DFT results

HfBr₄ adsorbed on Si-CH₃-terminated a-SiO₂ (4.1 Si-CH₃ nm⁻²) (molecular adsorption, coverage 0.69 nm⁻²) was studied in r2SCAN+rVV10 (remark: one small patch, and a learned potential made the glass), where its Bader net charge on the adsorbed molecule or its fragments equals -0.04 e and its vacuum-level change caused by the adsorbate equals 1.10 eV.